According to r²SCAN, CsLuO2 (R3, rhombohedral) has a density of 5.54 g/cm³. In experiments on CsLuO2 (phase not stated), the density is 7.8 g/cm³.
According to r²SCAN, Cl6Cs2NaY (Fm-3m, cubic) has a density of 3.16 g/cm³, a formation energy with respect to competing phases of -27 meV atom⁻¹ and a cohesive energy (E_coh) of 3.91 eV atom⁻¹.
According to r2SCAN+rVV10, Hf2NaS4 (P2/m, monoclinic) has a density of 5.57 g/cm³, a formation energy with respect to competing phases of -5 meV atom⁻¹, a cohesive energy (E_coh) of 5.61 eV atom⁻¹ and a N(EF) of 0.30 per eV per atom.
According to PBEsol, AlMg2Pd (P63/mmc, hexagonal) has a density of 4.24 g/cm³ and a N(EF) of 0.31 per eV per atom.
According to r²SCAN, As2CoRuSr (I-4m2, tetragonal) has a density of 6.92 g/cm³, a formation energy with respect to competing phases of 21 meV atom⁻¹, a cohesive energy (E_coh) of 4.38 eV atom⁻¹ and a N(EF) of 0.40 per eV per atom.
According to PBEsol, BaNbO6Ta (Pmc21, orthorhombic) has a density of 6.84 g/cm³.
According to r2SCAN+rVV10, cubic perovskite Br3CsSn has a density of 4.24 g/cm³, a formation energy with respect to competing phases of 6 meV atom⁻¹ and a cohesive energy (E_coh) of 3.09 eV atom⁻¹.
At the r²SCAN level, In2Li3Sn (P-3m1, trigonal) shows a density of 5.24 g/cm³, a cohesive energy (E_coh) of 2.47 eV atom⁻¹ and a N(EF) of 0.294 per eV per atom.
At the r2SCAN+rVV10 level, NiAs-type PbPt shows a density of 15.22 g/cm³, a formation energy with respect to competing phases of -62 meV atom⁻¹, a cohesive energy (E_coh) of 4.90 eV atom⁻¹ and a N(EF) of 0.45 per eV per atom.
According to r2SCAN+rVV10, Cr2O8RbSrTl (R3m, rhombohedral) has a density of 5.04 g/cm³ and a cohesive energy (E_coh) of 4.93 eV atom⁻¹.
At the r²SCAN level, AuPoTh (P4/nmm, tetragonal) shows a density of 12.11 g/cm³, a formation energy with respect to competing phases of 59 meV atom⁻¹, a cohesive energy (E_coh) of 4.71 eV atom⁻¹ and a N(EF) of 0.79 per eV per atom.
At the PBEsol level, CFe2SiY (Cmcm, orthorhombic) shows a density of 6.29 g/cm³ and a N(EF) of 0.78 per eV per atom.
According to r²SCAN, TbTe (P63/mmc) has a density of 7.99 g/cm³ and a N(EF) of 0.632 per eV per atom.
According to r²SCAN, C3Li2N6Si (P63/mcm, hexagonal) has a density of 2.31 g/cm³ and a cohesive energy (E_coh) of 5.34 eV atom⁻¹.
At the r²SCAN level, AlRe2W (Fm-3m, cubic) shows a density of 16.41 g/cm³, a formation energy with respect to competing phases of 46 meV atom⁻¹, a cohesive energy (E_coh) of 6.84 eV atom⁻¹ and a N(EF) of 0.46 per eV per atom.
According to r²SCAN, CoH3Zr (Cmcm, orthorhombic) has a density of 6.37 g/cm³, a formation energy with respect to competing phases of -62 meV atom⁻¹, a cohesive energy (E_coh) of 3.93 eV atom⁻¹ and a N(EF) of 0.20 per eV per atom. Experimentally, it has a density of 6.5 g/cm³.